First-principles data

| Compound | Functional | Formation energy relative to the equally charged host, with the atom's chemical potential taken in crystalline Si [eV] | Reaction energy ΔE for the diffusion step [eV] | Em [eV] |
|---|---|---|---|---|
| amorphous SiO2 (structure E, charge -1) with F migrating along O-Si⁴⁺-O around site 31 (Si-O-Si bridge angles 120° and 120°) | HSE06 | -4.09 | -0.280 | 1.87 |
| Si⁰ → Si³⁺ → O diffusion pathway of Ga at the Si(110)/SiO2 interface (model E, entry 2, Si–Si = 2.30 Å, Si–O–Si = 121°, charge state +1) | HSE06 | -0.91 | -0.280 | 0.22 |
| B hopping along Si³⁺-Si³⁺-O at a Si(001)/SiO2 interface, model B (entry 2: Si-Si 2.26 Å, Si-O-Si 125°) with charge +1 | HSE06 | 3.03 | -2.98 | 1.34 |